First-principles data

Ge1 Ir2 Ni2 Si1 (P4mm) by LAK => mean atomic volume 13 Å^3/atom
Si1 Zn2 Zr1 (P4/mmm) by DFT-r2SCAN => mean density of states in a window of roughly ±0.2 eV centred on E_F 0.252 states/eV per atom, average electron speed at the Fermi level 8.370 10⁵ m/s, ħω_p (directional average) 5.920 eV, Drude ħω_p (ab-plane component) 6.210 eV, Drude ħω_p (c-axis component) 5.292 eV, direction-averaged ρλ 14.15 10⁻¹⁶ Ω m²
Br2 Cl1 Cs3 (P3̄m1) by DFT (LDA) => lowest zone-center optical phonon frequency (negative if imaginary) 47.31 cm⁻¹
Sb3GaS4Te2 (Cm) by r2SCAN+D3(BJ) => bulk modulus B 28 GPa